DFT results

Formula	Symmetry	Case	Method	Remark	Emission width at 300 K (hole capture at charge +1) [eV]
β-Ga2O3	C2/m	interstitial Pd	r2SCAN with HSE06 band edges	further charges may be stable	0.63